monoclinic GeSi₂N₄ [P2₁/m], neutral Hᵢ defect, 28-atom supercell, referenced to the pure elements / PBE+D3 (remark: doubtful: it includes the strain energy of another functional's geometry) / energy of formation: 2.62 eV
HfTiN2 [P2/m], neutral Ti vacancy (site 2 of 2), 24-atom cell, from the pure elements / SevenNet-0 (machine-learned potential) / energy of formation: 2.97 eV
ZrVAl6 [P4/mmm], neutral Al-on-V antisite, 32-atom cell, from the pure elements / PBEsol / energy of formation: 0.68 eV
triclinic TiSiN₂O [P1], neutral V_Ti defect, 30-atom supercell, referenced to the pure elements / LDA / energy of formation: 13.68 eV
tetragonal Ca₃BN₃ [P4/mmm], neutral V_Ca defect (6-fold site), 28-atom supercell, referenced to the pure elements / SevenNet-0+D3(BJ) (machine-learned potential) / energy of formation: 5.59 eV
monoclinic Al₄GaAs₃Sb₂ [Cm], neutral As_Al defect (site 2 of 4), 30-atom supercell, referenced to the pure elements / PBE (remark: doubtful) / energy of formation: 1.75 eV
orthorhombic SnSr₂S₄ [Ama2], neutral V_S defect (3-fold site), 28-atom supercell, referenced to the pure elements / MS2 (remark: doubtful: it includes the strain energy of another functional's geometry) / energy of formation: 1.71 eV
tetragonal GaIn₂PAs₂ [P-4m2], neutral Oᵢ defect, 24-atom supercell, referenced to the pure elements / PBEsol / energy of formation: -1.83 eV
Na5Cl4Br [R-3m], neutral H interstitial, 30-atom cell, from the pure elements / optB88-vdW (remark: doubtful: it includes the strain energy of another functional's geometry) / energy of formation: 2.50 eV
GaAl6As7 [Cm], neutral As-on-Al antisite (site 3 of 6), 42-atom cell, from the pure elements / PBE / energy of formation: 2.23 eV
monoclinic NbTaO₅ [Cm], neutral Hᵢ defect, 28-atom supercell, referenced to the pure elements / PBE / energy of formation: 0.34 eV
hexagonal MoWSe₄ [P-6m2], neutral Cuᵢ defect, biaxially strained by +3% in the (0001) plane, supercell of 24 atoms, pure-element chemical potentials / PET-OMat-S+D3(BJ) (machine-learned potential) / energy of formation: 1.20 eV
half-Heusler NiScSb, neutral Ni_Sb defect, 24-atom supercell, referenced to the pure elements / r2SCAN / energy of formation: 3.91 eV
rhombohedral TiMg₂GeO₆ [R3], neutral Mg_Ge defect, 40-atom supercell, referenced to the pure elements / LDA (remark: doubtful: it includes the strain energy of another functional's geometry) / energy of formation: 2.74 eV
GaAlAs2 [R3m], neutral As vacancy (next to 4 Ga), 32-atom cell, from the pure elements / r2SCAN / energy of formation: 3.55 eV
hexagonal HfSiC₂ [P6₃mc], neutral V_Hf defect, 32-atom supercell, referenced to the pure elements / PBE (remark: doubtful: it includes the strain energy of another functional's geometry) / energy of formation: 7.16 eV
Ti2SiGe [Pm], neutral Si vacancy (site 4 of 4), 32-atom cell, from the pure elements / r2SCAN (remark: doubtful: it includes the strain energy of another functional's geometry) / energy of formation: 1.85 eV
trigonal PdTeSe [P3m1], neutral Te_Pd defect, 27-atom supercell, referenced to the pure elements / PET-OMat-S (machine-learned potential) / energy of formation: 1.36 eV
tetragonal TiHfPb₂O₆ [P4mm], neutral V_O defect (next to 1 Hf and 1 Ti), 30-atom supercell, referenced to the pure elements / PBE / energy of formation: 4.85 eV
rutile SnO2 [P42/mnm], neutral Sn vacancy, 24-atom cell, O-rich / PBEsol / energy of formation: 7.10 eV
cubic Ca₃PI₃ [Pm-3m], neutral V_P defect, 28-atom supercell, referenced to the pure elements / MACE-MPA-0 (machine-learned potential) / energy of formation: 2.44 eV
AlGaO3 [P-1], neutral O vacancy (4-fold site), 30-atom cell, from the pure elements / PBE / energy of formation: 4.33 eV
Ag2O3 [Fdd2], neutral O vacancy (3-fold site), 30-atom cell, Ag-rich / LDA (remark: doubtful: it includes the strain energy of another functional's geometry) / energy of formation: 1.40 eV
trigonal Mo₄S₇Se [P3m1], neutral Se_Mo defect (site 2 of 4), 48-atom supercell, referenced to the pure elements / PBE+D3(BJ) / energy of formation: 6.14 eV